{"compound": "thermal ALD of Cu on Cu(111) using Cu(dmap)2 followed by O3 and then H2", "system": "doses: 10 Pa for 2 s then 100 Pa for 10 s then 100 Pa for 10 s, with 5 s purges, dmap: 1-dimethylamino-2-propoxide", "method": "a mean-field microkinetic model on rev-vdW-DF2 (worse than guessing on published processes)", "remark": "this model missed its lab check; deposition by the precursor itself is probably false at low temperatures; the precursor already loosens a ligand as it lands; the model has no sink for the precursor's carbon, so any that stays limits growth; saturation is unsure, as dense layers rebuild the surface; no growth of Cu, with solid CuO favoured; that may be false, as this functional puts deposition too far uphill", "net Cu loading per cycle at T = 100 °C [atoms/nm²]": 0.00}